Simulation summary

formula; symmetry; system; theory; remark; result
SrCa₂Au; P4/mmm; substitutional Ni impurity at the Au site (NiAu), 1 of 8 replaced; HSE; -; D(E) averaged from about 0.4 eV below to about 0.4 eV above E_F 0.742 states/eV per atom
TiNb₃CN₃; Pm3̄m; substitutional S impurity at the C site (SC), 1 of 4 replaced; r²SCAN+SOC; -; D(E) averaged from about 0.4 eV below to about 0.4 eV above E_F 0.406 states/eV per atom
ZrMn₂B₂(100) surface; I4/mmm; 10.1 Å thick film; HISS; -; "D(E) averaged from about 0.2 eV below to about 0.2 eV above E_F 0.329 states/eV per atom; spin polarization near the Fermi level 6.12 %; maximum local spin moment 4.089 μ_B"
InAlSb2; R3m; neutral Sb vacancy (next to 1 Al and 3 In), 32-atom cell, from the pure elements; GGA-PBEsol; doubtful; E_form 2.23 eV
Ti2RhPtCu2Al2; P-4m2; -; r²SCAN; -; D(E) averaged from about 0.4 eV below to about 0.4 eV above E_F 0.522 states/eV per atom
ZrF₄; -; neutral Zr vacancy defect (VZr) in a sheet, 40-site supercell; HSEsol; -; IP 10.39 eV
2H-NbS₂; -; substitutional Ir impurity at the Nb site (IrNb), 1 of 8 replaced; MACE-MPA-0 (machine-learned potential); doubtful: it includes the strain energy of another functional's geometry; substitution energy E_sub 2.46 eV
SnSi3Ge4; Pm; neutral Sn vacancy (site 2 of 2), 32-atom cell, from the pure elements; optB86b-vdW; doubtful: it includes the strain energy of another functional's geometry; E_form 1.22 eV
Ga₂SiSe(110) surface; I4̄2d; 8.0 Å thick film; r²SCAN; -; surface formation energy 0.73 J/m²
BaMg₆Ga₄; P6̄m2; neutral Mg vacancy defect (VMg) (11-fold site), 33-atom cell, μ_i = μ_i(pure element); SCAN+rVV10; doubtful: it includes the strain energy of another functional's geometry; E_form 1.34 eV
Sc₃RuPt₂; P4/mmm; -; PBEsol+DMFT; -; calculated energy gap 0.00 eV
Hf₂ZrNi₄Ge₂Si₂; Imm2; -; GGA-PBEsol; -; "D(E) averaged from about 0.4 eV below to about 0.4 eV above E_F 0.386 states/eV per atom; Hill shear modulus 109.5 GPa; Hill Young's modulus E_H 273.1 GPa; highest Γ-point phonon frequency of the simulation cell 411.5 cm^-1; enthalpy of mixing ΔH_mix from the Immm end members Zr₃Ni₄Ge₂Si₂ and Hf₃Ni₄Ge₂Si₂ 6.068 meV per atom; ν_VRH 0.248"